vdW-DF run on Ta2Nb2MoSe10 (space group R3m) finished: density of states within about 0.4 eV of the Fermi energy = 0.590 states/eV per atom